First-principles data

formula & case & method & remark & result \\
\hline
reaction AlH(N(CH3)3)* → Al(N(CH3)3)* + H* on Al/Cu-terminated θ-CuAl2(101) & - & RPBE//rev-vdW-DF2 & - & E_a from the adsorbed reactant 0.29 eV \\
the reaction SiF2I* → SiF2* + I* on Si-terminated HfSi(210) (axes b < c < a) & - & RPBE//rev-vdW-DF2 & - & E_a from the adsorbed reactant 0.06 eV \\
the reaction TiCl4* → TiCl3* + Cl* on Al-terminated γ-TiAl(110) precovered with 17.5 Al per nm² & 1.37 nm² cell & rev-vdW-DF2 & this method missed its lab check on clean surfaces' barriers; DFT didn't follow the whole path & E_a from the adsorbed reactant 0.21 eV; apparent activation barrier, referenced to the gas-phase reactant -0.65 eV; transition-state energy relative to that on the clean surface, both referenced to the gas phase 1.22 eV \\
the reaction SiH3N(C(CH3)(NCH(CH3)2))(CH(CH3)2)* → SiH2N(C(CH3)(NCH(CH3)2))(CH(CH3)2)* + H* on Co/Si-terminated CoSi2(110) & - & RPBE//rev-vdW-DF2 & a lower, chelated state may have been missed; it probably has a faster way to split; the reactant is unbound in this method, so this means little; the top lies below the separated reactants or products & E_a from the adsorbed reactant -0.23 eV \\